DFT results

formula; space group; method; compression modulus [GPa]
Hf3SnC2 MAX phase; -; PET-MAD-S 1.6 (machine-learned potential); 144
MgGe2; R-3m; PBEsol; 56